Calculated properties

crystal & case & method & remark & result \\
\hline
amorphous Ga-Zn oxide (Ga:Zn = 1:1) & Ga atom (bonded to 4 O; 3.00 Å from the defect) at an O vacancy holding two H (charge 0; as two H on metals; the missing O was bonded to 2 Ga and 1 Zn; nearest metals Ga at 1.8 Å, Ga at 2.1 Å, Zn at 2.1 Å, Ga at 3.5 Å and Zn at 3.7 Å) & LAK on r2SCAN geometries & such values missed their lab check; a learned potential made the glass & ⁷¹Ga NMR quadrupolar coupling parameter C_Q 8.7 MHz \\
amorphous In-Ga-Zn oxide (In:Ga:Zn = 3:2:1) & Ga atom (bonded to 4 O at 1.79 to 1.93 Å), defect-free, quenched sample 6 & HSE06 on r2SCAN geometries & such values missed their lab check; a learned potential made the glass & ⁷¹Ga NMR quadrupolar coupling parameter C_Q 21.8 MHz \\
amorphous In-Ga-Zn oxide (In:Ga:Zn = 2:3:1) & Ga atom (bonded to 4 O; to 5 O without the defect; 2.79 Å from the defect) at an O vacancy (charge +2; the missing O was bonded to 2 In and 1 Ga; nearest metals In at 2.1 Å, In at 2.4 Å, Ga at 2.8 Å, Ga at 3.1 Å and Zn at 3.3 Å) & LAK on r2SCAN geometries & such values missed their lab check; a learned potential made the glass; includes a lasting rearrangement of the glass & ⁷¹Ga NMR quadrupolar coupling parameter C_Q 17.7 MHz \\
amorphous ternary oxide containing gallium and zinc in a mole ratio of 5 to 1 & Ga atom (bonded to 4 O; 3.74 Å from the defect) at interstitial H (charge -1; as H on metal; nearest metals Zn at 1.7 Å, Ga at 1.7 Å, Ga at 2.6 Å, Ga at 2.6 Å and Ga at 3.3 Å) & r²SCAN & such values missed their lab check; a learned potential made the glass; usually not the lowest form at this charge & ⁷¹Ga NMR quadrupolar coupling parameter C_Q 31.3 MHz; quadrupolar asymmetry parameter η$_Q$ 0.70 \\
amorphous ternary oxide containing indium and gallium in a mole ratio of 1 to 5 & Ga atom (bonded to 4 O; 3.95 Å from the defect) at an O vacancy (charge +2; the missing O was bonded to 1 In and 2 Ga; nearest metals Ga at 1.7 Å, Ga at 2.3 Å, In at 2.5 Å, Ga at 3.0 Å and Ga at 3.2 Å) & HSE06 on r2SCAN geometries & such values missed their lab check; a learned potential made the glass & ⁷¹Ga NMR quadrupolar coupling parameter C_Q 9.5 MHz \\
amorphous ternary oxide containing indium and gallium in a mole ratio of 1 to 2 & Ga atom (bonded to 4 O; 3.17 Å from the defect) at an O vacancy holding two H (charge 0; as two H on metals; the missing O was bonded to 2 Ga; nearest metals Ga at 1.7 Å, Ga at 1.9 Å, Ga at 2.6 Å, In at 3.4 Å and In at 3.5 Å) & r²SCAN & such values missed their lab check; a learned potential made the glass; includes a lasting rearrangement of the glass & ⁷¹Ga NMR quadrupolar coupling parameter C_Q 17.5 MHz; quadrupolar asymmetry parameter η$_Q$ 0.26 \\
amorphous Ga-Zn oxide (Ga:Zn = 2:1) & Ga atom (bonded to 5 O; to 4 O without the defect; 3.93 Å from the defect) at an O vacancy (charge 0; the missing O was bonded to 2 Ga and 2 Zn; nearest metals Zn at 2.1 Å, Ga at 2.2 Å, Ga at 2.2 Å, Zn at 2.3 Å and Ga at 3.5 Å) & HSE06 on r2SCAN geometries & such values missed their lab check; a learned potential made the glass; the sign means little, as η is near 1 & ⁷¹Ga NMR quadrupolar coupling parameter C_Q -14.4 MHz \\
amorphous phase of In-Ga-Zn-O with 1:4:1 cation stoichiometry & Ga atom (bonded to 4 O at 1.82 to 1.88 Å) (the 3rd highest in coupling of 3 such), defect-free, quenched sample 3 & HSE06 on r2SCAN geometries & such values missed their lab check; a learned potential made the glass & ⁷¹Ga NMR quadrupolar coupling parameter C_Q 12.4 MHz \\